- monoclinic HfO2 (space group P21/c), missing O atom neighboring Ca replacing Hf, O site with Hf coordination number 3 and average bond distance 2.08 Å, supercell moment 0 μB for charge +2, 1 μB for charge +1, metastable atomic arrangement for charge +1: DD-r²SCAN (remark: one charge is never the lowest (negative U); the host also self-traps holes; such barriers missed their lab check, and real ones can be far lower) classical barrier for hole capture at charge state +1 (configuration-coordinate diagram) 2.17 eV, non-radiative hole-capture barrier by Marcus theory, starting from charge state +1 1.98 eV